1. ScGa3S6 (space group P31, #144): r²SCAN shear modulus G 20 GPa, tensile modulus 50 GPa
2. K2NiP2 (space group Cmcm, #63): r²SCAN shear modulus G 16 GPa, tensile modulus 40 GPa